First-principles data

At the GGA-PBEsol level, D019 Ti3Ga (biaxial ε∥ = +0.75%, (0001) plane) shows a minimum optical phonon frequency ω_min at the Γ point (imaginary modes negative) of 133.0 cm^-1.

At the SevenNet-0 (machine-learned potential) level, Sr2ZrRuO6 (C2/m) shows a minimum optical phonon frequency ω_min at the Γ point (imaginary modes negative) of 55.47 cm^-1.

At the PET-MAD-S 1.6 (machine-learned potential) level, BaSiF6 (P2/m) shows a minimum optical phonon frequency ω_min at the Γ point (imaginary modes negative) of -507.8 cm^-1.

At the GGA-PBEsol level, Sc4AlInN6 (Pm) shows a minimum optical phonon frequency ω_min at the Γ point (imaginary modes negative) of 135.7 cm^-1.